| formula | symmetry | theory | shear modulus [GPa] | Young's modulus [GPa] | experiment |
|---|---|---|---|---|---|
| orthorhombic Th₄TiN₅ | Immm | PBEsol | 102 | 260 | - |
| tetragonal CuPS₃ | P4₂/mnm | r²SCAN+rVV10 | 17 | 44 | - |
| B20 PtAl | - | r2SCAN | 83 | 219 | - |
| Ta | P2/m | PBEsol | 57 | 156 | Ta (Im-3m): shear modulus = 69 GPa (annealed), Young's modulus = 186 GPa (bulk) |
| orthorhombic K₂Hg₃S₄ | Pbcn | r²SCAN+rVV10 | 14 | 36 | - |
| rhombohedral Y₂Ni₃Ga | R-3m | r2SCAN | 49 | 128 | - |
| tetragonal LaTaO₄ | I4₁/amd | r2SCAN | 36 | 98 | - |
| orthorhombic ordered PtGe₀.₅Si₀.₅ | Pmc2₁ | r2SCAN | 66 | 176 | - |